Computed values

| Formula | System | Theory | Remark | Initial-state O 1s binding-energy shift (relative to its element's mean in the defect-free film) [eV] | Initial-state O 1s binding-energy shift (relative to the same atom without the defect) [eV] |
|---|---|---|---|---|---|
| amorphous form of InGaZnO4 | O atom (bonded to 1 In and 2 Ga; 2.98 Å from the defect) at an O vacancy (charge +2; the missing O was bonded to 1 In, 1 Ga and 2 Zn; nearest metals Zn at 2.2 Å, Zn at 2.4 Å, In at 2.4 Å, Ga at 3.0 Å and In at 3.6 Å) | DFT (r2SCAN) | not checked against measurements; a learned potential made the glass; includes a lasting rearrangement of the glass; without the cell's charged background, about 0.2 eV higher per unit of positive charge; with the core hole its sign may differ | 0.34 | 0.09 |
| amorphous In-Ga-Zn oxide (In:Ga:Zn = 5:1:6) | O atom (bonded to 1 In, 1 Ga and 1 Zn; 3.48 Å from the defect) at interstitial H (charge +1; as a hydroxyl; nearest metals Zn at 2.5 Å, Zn at 2.6 Å, In at 2.7 Å, In at 3.0 Å and Zn at 3.3 Å) | DFT (r2SCAN) | not checked against measurements; a learned potential made the glass; without the cell's charged background, about 0.2 eV higher per unit of positive charge; with the core hole its sign may differ | -0.24 | -0.08 |
| amorphous ternary oxide containing indium and zinc in a mole ratio of 1 to 2 | O atom (bonded to 3 In and 1 Zn; 3.77 Å from the defect) at an O vacancy holding two H (charge 0; as two H on metals; the missing O was bonded to 4 In; nearest metals In at 2.3 Å, In at 2.6 Å, In at 2.6 Å, In at 2.8 Å and Zn at 3.0 Å) | DFT (r2SCAN) | not checked against measurements; a learned potential made the glass; with the core hole its sign may differ | -0.03 | -0.05 |
| amorphous oxide with a metal composition of In:Ga:Zn = 1:3:2 | O atom (bonded to 1 Ga and 2 Zn; 2.90 Å from the defect) at interstitial H (charge -1; as H on metal; nearest metals Ga at 1.6 Å, Zn at 1.8 Å, Ga at 3.0 Å, Ga at 3.3 Å and Zn at 3.4 Å) | DFT (r2SCAN) | not checked against measurements; a learned potential made the glass; usually not the lowest form at this charge; without the cell's charged background, about 0.2 eV higher per unit of positive charge; with the core hole its sign may differ | -0.79 | -0.07 |
| amorphous In-Ga-Zn oxide (In:Ga:Zn = 3:1:1) | O atom (bonded to 1 Ga and 2 Zn; 2.71 Å from the defect) at an O vacancy holding two H (charge 0; as two H on metals; the missing O was bonded to 1 In and 3 Zn; nearest metals Zn at 1.9 Å, Zn at 2.1 Å, In at 2.1 Å, Zn at 2.8 Å and Zn at 3.3 Å) | DFT (r2SCAN) | not checked against measurements; a learned potential made the glass; with the core hole its sign may differ | 0.04 | 0.26 |
| amorphous ternary oxide containing indium and zinc in a mole ratio of 1 to 3 | O atom (bonded to 1 In and 3 Zn; 3.61 Å from the defect) (the higher in shift of 2 such) at an O vacancy holding two H (charge +2; as one H on metal and a hydroxyl; the missing O was bonded to 1 In and 3 Zn; nearest metals Zn at 2.0 Å, Zn at 2.3 Å, Zn at 2.4 Å, In at 2.4 Å and Zn at 3.2 Å) | DFT (r2SCAN) | not checked against measurements; a learned potential made the glass; without the cell's charged background, about 0.2 eV higher per unit of positive charge; with the core hole its sign may differ | 0.29 | 0.14 |
| amorphous oxide with a metal composition of In:Ga:Zn = 2:1:2 | O atom (bonded to 2 Ga and 1 Zn; 3.02 Å from the defect) at an O vacancy holding one H (charge +1; as H on metal; the missing O was bonded to 1 In, 1 Ga and 2 Zn; nearest metals Zn at 2.0 Å, Zn at 2.0 Å, Ga at 2.2 Å, In at 2.9 Å and Zn at 3.1 Å) | DFT (r2SCAN) | not checked against measurements; a learned potential made the glass; includes a lasting rearrangement of the glass; without the cell's charged background, about 0.2 eV higher per unit of positive charge; with the core hole its sign may differ | 0.43 | 0.02 |
| amorphous In-Ga-Zn oxide (In:Ga:Zn = 1:1:4) | O atom (bonded to 1 Ga and 3 Zn; to 1 Ga and 2 Zn without the defect; 3.20 Å from the defect) at interstitial H (charge +1; as a hydroxyl; nearest metals Zn at 2.4 Å, Zn at 2.4 Å, Zn at 2.5 Å, Zn at 2.7 Å and Zn at 2.8 Å) | DFT (r2SCAN) | not checked against measurements; a learned potential made the glass; without the cell's charged background, about 0.2 eV higher per unit of positive charge; with the core hole its sign may differ | -0.15 | 0.30 |
| amorphous oxide with a metal composition of In:Ga:Zn = 5:1:3 | O atom (bonded to 2 In, 1 Ga and 1 Zn; 2.65 Å from the defect) at an O vacancy (charge +2; the missing O was bonded to 3 In; nearest metals In at 2.1 Å, In at 2.4 Å, In at 2.5 Å, Ga at 3.1 Å and Zn at 3.5 Å) | DFT (r2SCAN) | not checked against measurements; a learned potential made the glass; without the cell's charged background, about 0.2 eV higher per unit of positive charge; with the core hole its sign may differ | 0.06 | 0.11 |